- BiSbTe3, Pb-on-Sb substitution in a sheet, under +3% of biaxial strain in its plane, 25% Pb: DFT-LDA (remark: doubtful: the moment doesn't fit the electron count, so bands are partly filled on this k-mesh) net spin moment of the cell 0.742 μB, largest spin moment on one atom 0.049 μB